Calculated properties

Compound  Space group  Theory  Result
La8Ge5Si  I-4  DFT (r2SCAN)  Bader partial charge averaged over La sites 1.40 e; Bader partial charge averaged over Ge sites -1.86 e; Bader partial charge averaged over Si sites -1.89 e
RuInSn  P4/nmm  DFT (r2SCAN)  number of electrons in occupied 5s states per Sn atom 1.2; occupied Sn 5s band centre relative to EF -7.92 eV; number of electrons in occupied 5p states per Sn atom 2.5; occupied Sn 5p band centre relative to EF -3.51 eV
YbZn₂(PO₄)₂  P-1  hybrid DFT (HSE06)  calculated E_gap 1.03 eV
Na₂AgMnCl₆  P1  r2SCAN+U  calculated band gap Eg of the nonmetallic spin channel 4.03 eV